DFT results

When N on O's site in amorphous In-Zn oxide (In:Zn = 2:1) (at an O site originally bonded to Zn at 1.96 Å, Zn at 2.04 Å, In at 2.13 Å, In at 2.20 Å) is calculated with HISS (remark: a learned potential made the glass; not checked against measurements, and a related check on crystals missed; a single hole may be bound too weakly; one site in one model), the correlation energy U is -0.31 eV.
We ran TASK on an interface-adjacent H interstitial at the coherent Al0.25Ga0.75N/GaN(0001) heterointerface (0.1 Å into the Al0.25Ga0.75N from interface 2, the N face, (000-1), of GaN against Al0.25Ga0.75N, bonded to 1 Ga + 1 N at charge +1, bonded to 1 Al + 2 Ga at charge -1) (remark: one site in one model; the same calculation in HSE06 missed its lab check) and found that its effective electron correlation energy, U_eff, of the defect in charge state 0 is -1.98 eV.
When Y on Hf's site near the interface of monoclinic HfO2(001) on amorphous SiO2 (0.9 Å into monoclinic HfO2 from interface 2, site bonded to 7 O) is calculated with TASK (remark: one site in one model; the same calculation in HSE06 missed its lab check), the effective electron correlation energy, U_eff, of the defect in charge state 0 is 0.19 eV.
When N on O's site in amorphous In-Ga oxide (In:Ga = 1:1) (at an O site originally bonded to Ga at 1.90 Å, Ga at 1.92 Å, In at 2.24 Å) is calculated with DFT-HSE06 (remark: a learned potential made the glass; not checked against measurements, and a related check on crystals missed; a single hole may be bound too weakly; one site in one model; may include the glass's own relaxation; includes a lasting rearrangement of the glass), the correlation energy U is -0.38 eV.
When interstitial C near the interface of SiO2 on the polar faces of 4H-SiC (depth 4.2 Å in 4H-SiC, interface 1, (0001) Si-face 4H-SiC against SiO2, 1 C + 2 Si coordinated (charge +2), 1 C + 3 Si coordinated (charge -2)) is calculated with DFT-r2SCAN (remark: one site in one model; a lower state of another sort isn't counted; its depth differs with its charge; the same calculation in HSE06 missed its lab check), the effective electron correlation energy, U_eff, of the defect in charge state 0 is 1.09 eV and the effective electron correlation energy, U_eff, of the defect in charge state -1 is 0.55 eV.
When an interstitial O2 molecule in a-InGaZnO of composition In:Ga:Zn = 3:1:2 (at a site beside a void where it rests at charge 0 as a triplet O2 molecule, with O bonded to In at 2.64 Å, and O bonded to In at 2.53 Å, In at 2.59 Å) is calculated with DFT-HSE06 (remark: a learned potential made the glass; not checked against measurements, and a related check on crystals missed; one site in one model), the correlation energy U is 0.14 eV.
When H_i near the a-SiO2/a-InGaZnO4 interface (host a-SiO2, depth from interface 2: 4.1 Å, bonded neighbors: 1 O at q = +1, 1 Si at q = -1) is calculated with HISS (remark: one site in one model; not converged with the cell's size; the same calculation in HSE06 missed its lab check), the effective electron correlation energy, U_eff, of the defect in charge state 0 is -2.29 eV.
When H_i near the a-Al2O3/a-InGa3Zn2O8 interface (host a-InGa3Zn2O8, depth from interface 2: 1.4 Å, bonded neighbors: 1 O at q = +1, 2 Ga at q = -1) is calculated with HISS (remark: one site in one model; the same calculation in HSE06 missed its lab check), the effective electron correlation energy, U_eff, of the defect in charge state 0 is -3.25 eV.
When nitrogen incorporated in place of oxygen in an amorphous oxide of In, Ga and Zn in the atomic ratio 2:2:1 (O site, d(In–O) = 2.04, 2.06, 2.07 Å in the defect-free cell) is calculated with HSE06 (relaxed in HSE06) (remark: a learned potential made the glass; not checked against measurements, and a related check on crystals missed; one site in one model), the correlation energy U is -0.10 eV.
When nitrogen incorporated in place of oxygen in an amorphous oxide of In, Ga and Zn in the atomic ratio 1:1:2 (original local environment of the O site: 2 Zn at 1.98 and 2.13 Å, 2 In at 2.11 and 2.21 Å) is calculated with DFT-HSE06 (remark: a learned potential made the glass; not checked against measurements, and a related check on crystals missed; a single hole may be bound too weakly; one site in one model), the correlation energy U is -0.36 eV.
When N_O in amorphous In-Ga oxide (In:Ga = 1:2) (O position, pre-defect bond distances (Å): 1.85 (Ga), 2.12 (In), 2.19 (In), 2.21 (Ga)) is calculated with DFT-r2SCAN (remark: a learned potential made the glass; not checked against measurements, and a related check on crystals missed; a single hole may be bound too weakly; one site in one model; a lower form of another sort isn't counted; the holes would rather be in the valence band), the correlation energy U is -2.45 eV.
We ran HSE06 (relaxed in HSE06) on an interstitial O2 molecule in a-InGaZnO of composition In:Ga:Zn = 10:1:1 (at the edge of a void, where it stays an S = 1 O2 molecule at net charge 0, neither O attached to a metal atom) (remark: a learned potential made the glass; not checked against measurements, and a related check on crystals missed; one site in one model; includes a lasting rearrangement of the glass) and found that its correlation energy U is 0.29 eV.